Computed values

HSE06 run on rutile TiO2 (P42/mnm), vacancy-assisted diffusion of substitutional Cl on O sites, triply positive finished: barrier to long-range migration in three dimensions = 1.80 eV, highest transition-state energy among solute hops = 0.57 eV
RPA+ on r2SCAN's orbitals run on rhombohedral YOF, vacancy-assisted diffusion of substitutional Si on Y sites, doubly negative (remark: this method missed its lab check) finished: migration energy within the (0 0 1) plane = 3.13 eV
r2SCAN on a learned potential's paths run on Mg5In2 (Ibam), Mg migration by the interstitial mechanism, path: the easiest finished: migration energy barrier = 0.12 eV
RPA+ on r2SCAN's orbitals run on BeO, N migration by the vacancy mechanism, wurtzite, on O's site, paired with a vacancy of O, charge +1 (remark: this method missed its lab check) finished: migration energy within the (0 0 1) plane = 2.54 eV
r2SCAN run on AlAs (F-43m), Br migration by the interstitial mechanism, zinc-blende, charge -1 finished: barrier to long-range migration in three dimensions = 0.73 eV
r2SCAN run on Ir (Fm-3m), Nb migration by the vacancy mechanism, fcc, on Ir's site, paired with a vacancy of Ir finished: barrier to long-range migration in three dimensions = 2.61 eV, highest transition-state energy among solute hops = 2.20 eV, diffusion activation energy = 4.31 eV, vacancy formation energy (E_vf) = 1.58 eV, solute-vacancy binding energy (positive when binding is favorable) = -0.12 eV
r2SCAN run on θ-Al2O3 (C2/m), N_i migration, triply negative finished: migration barrier along [0 1 0] = 1.54 eV, upper bound to the energy barrier for 2D migration in the (2 0 1) plane = 3.34 eV, upper bound to the energy barrier for migration in three dimensions = 3.49 eV
r2SCAN run on zinc blende InP (F-43m), Pt_i migration, net charge 0 finished: barrier to long-range migration in three dimensions = 0.88 eV
CCSD(T) embedded in RPA+ run on 3C-SiC, B_i migration, singly positive (remark: The lowest form's or the saddle's largest moves, in the smaller cell and then in HSE06, add up to over 0.8 Å, so HSE06's value is less sure; this method missed its lab check) finished: E_mig for diffusion in three dimensions = 1.13 eV
HSE06 on a learned potential's paths run on hexagonal MoSi2, migration of the Si vacancy, path: the easiest finished: migration energy barrier = 0.44 eV
r2SCAN run on GeO2 (P3121), In migration by the interstitial mechanism, α-quartz, charge +1 (remark: The lowest form's or the saddle's largest moves, in the smaller cell and then in HSE06, add up to over 0.8 Å, so HSE06's value is less sure) finished: migration barrier along [0 0 1] = 0.59 eV, upper bound to the energy barrier for migration in three dimensions = 1.72 eV
RPA+ on r2SCAN's orbitals run on ordered zinc blende InGaAs2, Zn_i migration, doubly positive finished: migration energy within the (0 0 1) plane = 0.71 eV